DD-PBE0 on HSE06 geometries predicts that C on O's site in alpha-Al2O3 [R-3c] (charge 0, spin 1, about C2 symmetry, nucleus: Al with 5 O at 1.83 to 2.06 Å and 1 C at 2.09 Å, 2.09 Å from the atom with the most spin, mean of 2 alike) (remark: the sign means little, as η is near 1) has a quadrupole coupling eQVzz/h of ²⁷Al of -3.87 MHz.